DFT results

- Cu diffusion along the (11-22)[1-100] symmetric tilt grain boundary in hcp Ru: DFT-PBEsol (remark: the same calculation in r2SCAN missed its lab check) segregation energy from the energetically most favorable site in bulk ruthenium (negative if exothermic) -0.27 eV